Simulation summary

| compound | space group | system | observed | theory | result |
|---|---|---|---|---|---|
| NbW3 | Immm | - | - | r2SCAN meta-GGA | rms group velocity of electrons at the Fermi energy 9.05 10⁵ m/s; intraband plasma frequency for a-axis polarisation 6.90 eV; unscreened plasma frequency along b 6.85 eV; plasma frequency ωp along c 6.53 eV |
| BeGeN2 | P-4m2 | temperature: 300 | - | r2SCAN meta-GGA | LTC in the direction of easiest heat flow at room temperature from the phonon Boltzmann equation at the r2SCAN level 140.68 W/(m·K); r2SCAN-BTE orientationally averaged lattice thermal conductivity at room temperature in the isotopically pure limit 160.76 W/(m·K); relative weight of four-phonon processes in the scattering of heat-conducting phonons at room temperature (r2SCAN Boltzmann transport) 1.6 %; cutoff MFP giving half of the total lattice thermal conductivity at room temperature by the BTE with the r2SCAN meta-GGA 141.0 nm; BTE-calculated LTC along the a axis at room temperature using r2SCAN 140.68 W/(m·K); r2SCAN lattice thermal conductivity κL in the b direction at room temperature from the phonon Boltzmann equation 140.68 W/(m·K) |
| AlBS3 | P63 | - | - | r2SCAN meta-GGA | calculated density 1.79 g/cc; ΔE vs. competing phases 22 meV/atom; cohesive energy 4.58 eV atom⁻¹ |
| Sb4B3N3Te3 | P3 | - | - | rev-vdW-DF2 | mean atomic volume 23.1 Å^3/atom |
| K4PtHf4O12 | P-3m1 | (01-12) surface | - | r2SCAN meta-GGA | ionization potential (IP) 4.47 eV |
| Na3NbO4 | I-43m | - | - | r2SCAN meta-GGA | heat of formation -2.43 eV atom⁻¹ |
| CoBe7 | Fm-3m | - | - | r2SCAN meta-GGA | bulk elastic modulus 140 GPa |
| Li5SnGe | R3m | - | - | DFT (PBEsol) | bulk elastic modulus 34 GPa |
| ordered CdTe0.25Se0.75 | Pmm2 | - | - | AMSET without the carriers' screening of phonons (r2SCAN's bands fitted to HSE06's, with spin-orbit coupling) | relative contribution of polar optical phonons to electron scattering in the pure crystal at 600 K 96 %; AMSET n-type PF_best/PF_worst at 600 K and the optimal doping for the best axis 1.0; n-type PF_max at 600 K (AMSET, best axis) 3.8 μW/(cm K²); electrical conductivity at an electron concentration of 10¹⁹ cm⁻³ and 600 K (AMSET) 212 S/cm; μn from AMSET at 600 K and 10¹⁹ electrons/cm³ 132 cm2/V·s |
| ScGaSi | Cmcm | - | - | DFT (PBEsol) | theoretical energy band gap 0.00 eV |
| Bi2MnO4 | P4/ncc | - | - | r2SCAN+U | heat of formation -1.49 eV atom⁻¹ |
| K2NiF6 | P63mc | - | - | r2SCAN meta-GGA | mean atomic volume 14.0 Å^3/atom |
| HfNb3 | Fm-3m | - | - | r2SCAN meta-GGA | total magnetic moment per atom 0.00 μB per atom |
| Hf3Zr2NbN6 | C2/m | - | - | r2SCAN meta-GGA | calculated density 10.66 g/cc; ΔE vs. competing phases 61 meV/atom; cohesive energy 7.26 eV atom⁻¹; Fermi-level density of states 0.29 per eV per atom |
| wurtzite GaP | P63mc | (10-10) surface | GaP (F-43m): ionisation energy 6.05 eV | r2SCAN meta-GGA | ionization potential (IP) 5.42 eV |
| Ba3Ge | Cmcm | (041) surface | - | r2SCAN+rVV10 | surface energy per unit area 0.39 J m-2 |
| CsAgGe2Cl6 | Pa-3 | - | - | r2SCAN meta-GGA | total magnetic moment per atom 0.00 μB per atom |
| LiAl5S8 | Pmma | - | - | r2SCAN meta-GGA | TDDFT absorption depth at 30.4 nm 344.4 nm; TDDFT absorption depth at 58.4 nm 19.8 nm; 30.4 nm reflectivity calculated with time-dependent DFT 0.28 %; 58.4 nm reflectivity calculated with time-dependent DFT 12.5 % |
| SiS2F12 | Pnnm | - | - | BSE on r2SCAN | linear dichroism at the S 1s absorption edge 1.44 Mb; energy of the first S K-edge peak below the conduction band minimum (BSE) 7.4 eV |
| MgSi2C2 | R-3m | - | - | r2SCAN meta-GGA | bulk elastic modulus 168 GPa |
| Sn7Sb2Te2 | R-3m | - | - | DFT (PBEsol) | bulk elastic modulus 50 GPa |
| Mg30CdZnO32 | P4/mmm | - | - | HSE06 hybrid DFT | total magnetic moment per atom 0.00 μB per atom |
| Ca3Ta4Nb2O12 | Cmm2 | - | - | HSE06 hybrid DFT | theoretical minimum direct band gap 2.16 eV |
| CaGe5(P2Se6)3 | Pc | - | - | HSE06 hybrid DFT | theoretical energy band gap 2.31 eV |